Compound	Space group	Case	Functional	Result
Nb1 Te5	Cmcm, No. 63	nanosheet, 2-layer	r²SCAN+D3(BJ)	mean nearest-neighbour distance 2.821 Å; vertical distance between the top and bottom atoms 12.10 Å; average interlayer spacing 7.214 Å
N3 Sc2 Y1	P4/nmm, No. 129	(100) face, d$_{slab}$ = 6.5 Å	HSE06	electron affinity χ 1.93 eV
Ag1 Nb6 Pt1	Pm$\bar{3}$, No. 200	Au replacing Ag (Au$_{\mathrm{Ag}}$), 1 of 4 replaced	HSE06	electronic DOS in a window of about ±0.4 eV centered on the Fermi energy 0.847 states/eV per atom
In3 Ir2	-	(0001) slab, roughly 11 Å in thickness, outermost In sites occupied by Cd	HSE06	work function Φ 3.69 eV